First-principles data

Sc3NiRh (P2_1/m)
functional: r2SCAN meta-GGA
average Bader charge of Sc: 1.44 e
average Bader charge of Ni: -1.51 e
average Bader charge of Rh: -2.79 e

TaNb5C6 (C2/m)
functional: r2SCAN meta-GGA
average Bader charge of Ta: 2.04 e
average Bader charge of Nb: 1.84 e
average Bader charge of C: -1.87 e

Cu2Ga (Pnma)
functional: r2SCAN meta-GGA
average Bader charge of Cu: -0.09 e
average Bader charge of Ga: 0.18 e

KMoF4 (P-1)
functional: r2SCAN+U
average Bader charge of K: 0.91 e
average Bader charge of Mo: 2.18 e
average Bader charge of F: -0.77 e

Mn2Rh5AlB2 (P4/mbm)
functional: r2SCAN meta-GGA
average Bader charge of Mn: 0.98 e
average Bader charge of Rh: -0.80 e
average Bader charge of Al: 1.97 e
average Bader charge of B: 0.04 e

Ru2Sn13 (P-1)
functional: r2SCAN meta-GGA
average Bader charge of Ru: -0.78 e
average Bader charge of Sn: 0.12 e

TiPtP (Pnma)
functional: r2SCAN meta-GGA
average Bader charge of Ti: 1.45 e
average Bader charge of Pt: -0.77 e
average Bader charge of P: -0.68 e

MgAgAl4 (C2/m)
functional: r2SCAN meta-GGA
average Bader charge of Mg: 1.55 e
average Bader charge of Ag: -1.10 e
average Bader charge of Al: -0.11 e

Co3Ge (Cmcm)
functional: r2SCAN meta-GGA
average Bader charge of Co: -0.01 e
average Bader charge of Ge: 0.02 e

NbAsSe3 (Pnma)
functional: r2SCAN+rVV10
average Bader charge of Nb: 1.33 e
average Bader charge of As: 0.55 e
average Bader charge of Se: -0.62 e

Ca2Pd6P (R-3m)
functional: r2SCAN meta-GGA
average Bader charge of Ca: 1.40 e
average Bader charge of Pd: -0.46 e
average Bader charge of P: -0.02 e

SrCa2Ti2O7 (P42/mnm)
functional: r2SCAN meta-GGA
average Bader charge of Sr: 1.62 e
average Bader charge of Ca: 1.59 e
average Bader charge of Ti: 2.33 e
average Bader charge of O: -1.35 e